Simulation summary

## Mo2RuNiSi2 (No. 160), neutral point defect V_{Si} (10-fold site), 24-atom cell
PBEsol+DMFT results
largest persistent d-electron local moment in the paramagnet: 0.376 Bohr magnetons
maximum equal-time d-shell moment: 1.857 Bohr magnetons

## NaY2AgSe4 (No. 10), point defect Mg_{Ag}, 1 in 4
r2SCAN results
lattice constant a: 7.115 Å
cell length b: 4.111 Å
lattice parameter c: 7.098 Å
⟨d⟩ from the doped site to its 6 NNs: 2.835 Å
change in cell volume per atom: -1.456 %

## MoAlN2(11-20) surface (No. 156), 9.0 Å film
PBEsol results
calculated band gap E_g: 0.00 eV

## TiMn2Ga5 (I4/mmm), (100) surface, 5.7 Å film
vdW-DF-C09 results
net spin moment: 0.69 μB per atom

## HfZrZn4 (No. 216), point defect Al_{Zn}, 1 in 16
r²SCAN+SOC results
substitution energy: -0.59 eV

## ZrGe2O6(11-20) surface (No. 162), 9.8 Å film
r²SCAN+rVV10 results
specific surface energy: 1.63 J m⁻²

## Rb3TaS2Se2 (No. 42)
MACE-MPA-0 (machine-learned potential) results
Hill shear modulus: 6.25 GPa
aggregate Young's modulus Y (VRH): 16.50 GPa
Poisson's ratio (Hill): 0.320
aggregate compressional wave velocity V_P: 2.483 km s⁻¹
v_t (polycrystal): 1.277 km s⁻¹
Debye temperature from elastic constants: 129.3 K

## ScAgSe2 (No. 164)
PET-MAD-S 1.6+D3(BJ) (machine-learned potential) results
Hill shear modulus: 24.64 GPa
aggregate Young's modulus Y (VRH): 66.21 GPa
single-crystal elastic constant C11: 116.4 GPa
single-crystal elastic constant C12: 50.40 GPa
single-crystal elastic constant C13: 46.99 GPa
single-crystal elastic constant C33: 113.5 GPa